Simulation summary

Undissociated screw dislocation with interstitial F at its core, in cubic silicon [Fd-3m] (Burgers vector 1/2⟨110⟩, line along ⟨110⟩, core structure: glide set, reconstructed with a double period, one defect per 15.4 Å of line) was studied in r²SCAN (remark: this method missed its lab check), where its segregation energy to the dislocation for charge state +1, sign chosen so that positive means attraction equals 1.28 eV and its segregation energy to the dislocation for charge state -1, sign chosen so that positive means attraction equals 1.36 eV.

Ni_In at the P core of the 30° Shockley partial dislocation in cubic indium phosphide [F-43m] (Burgers vector 1/6⟨112⟩, line along ⟨110⟩, glide plane (111), core structure: glide set, with its core atoms paired along the line, one defect per 16.7 Å of line) was studied in r²SCAN (remark: this method missed its lab check in Si; includes the potential of a charged line, which depends on the cell), where its dislocation binding energy for a Fermi level 0.49 eV above the valence band maximum, positive if attractive equals 0.49 eV and its dislocation binding energy for a Fermi level 0.99 eV above the valence band maximum, positive if attractive equals 0.49 eV.

Ni replacing Ga at the As-core Frank partial of vacancy type in cubic gallium arsenide [F-43m] (b = 1/3⟨111⟩, ξ = ⟨110⟩, SF plane (111), best core geometry from the search, supercell length 16.0 Å per defect along the line) was studied in r²SCAN (remark: this method missed its lab check in Si; includes the potential of a charged line, which depends on the cell), where its dislocation binding energy for a Fermi level 0.09 eV above the valence band maximum, positive if attractive equals 0.84 eV and its dislocation binding energy for a Fermi level 0.85 eV above the valence band maximum, positive if attractive equals 0.67 eV.

Within HSE06 on r2SCAN geometries, substitutional Mg on the Si site at the Si-core 90° Shockley partial in cubic silicon carbide [F-43m] (Burgers vector 1/6⟨112⟩, line along ⟨110⟩, glide plane (111), core structure: glide set, with the double-period reconstruction, one defect per 12.3 Å of line) (remark: the same calculation in r2SCAN missed its lab check in Si) is found to have a dislocation binding energy for a Fermi level 0.64 eV above the valence band maximum, positive if attractive of 3.73 eV and a dislocation binding energy for a Fermi level 2.23 eV above the valence band maximum, positive if attractive of 1.30 eV.

N_i at the 30° Shockley partial in cubic carbon [Fd-3m] (Burgers vector 1/6⟨112⟩, line along ⟨110⟩, glide plane (111), core structure: glide set, with its core atoms paired along the line, one defect per 10.1 Å of line) was studied in HSE06 on r2SCAN geometries (remark: the same calculation in r2SCAN missed its lab check in Si), where its segregation energy to the dislocation for charge state 0, sign chosen so that positive means attraction equals 4.37 eV, its segregation energy to the dislocation for charge state +1, sign chosen so that positive means attraction equals 4.88 eV and its segregation energy to the dislocation for charge state -1, sign chosen so that positive means attraction equals 5.24 eV.

Within r²SCAN, C_Al at an (a+c)-type threading mixed dislocation in hexagonal aluminum nitride [P6$_{3}$mc] (slip vector 1/3⟨11-23⟩, slip plane (1-100), line sense [0001], minimum-energy core found, single defect in a cell 10.0 Å long along the line) (remark: this method missed its lab check in Si; may not be converged with the cell's size) is found to have a dislocation binding energy for a Fermi level 0.9 eV above the valence band maximum, positive if attractive of 4.46 eV and a dislocation binding energy for a Fermi level 3.58 eV above the valence band maximum, positive if attractive of 5.25 eV.

Within r²SCAN, interstitial Be at the threading edge (a-type) dislocation in GaN [P63mc] (Burgers vector 1/3⟨11-20⟩, line along [0001], glide plane (1-100), core structure: 5/7 ring, one defect per 10.4 Å of line) (remark: this method missed its lab check in Si) is found to have a binding energy to the dislocation, positive if they attract, Fermi level 51% of the way up the gap, charge 0 at the core and +2 in the bulk of 4.18 eV.

Within PBEsol, interstitial nitrogen atom at the 1/2⟨111⟩ edge dislocation in cubic tantalum [Im-3m] (dislocation with b = 1/2⟨111⟩ lying along ⟨112⟩ in the (110) slip plane, defect–image distance 8.0 Å along the line) (remark: the same calculation in r2SCAN missed its lab check) is found to have a defect–dislocation binding energy, positive for attraction of 0.36 eV.